Computed values

compound & symmetry & system & theory & calculated band gap [eV] \\
\hline
TaWMo & Amm2 & (010) surface, 9.0 Å film & vdW-DF-cx & 0.00 \\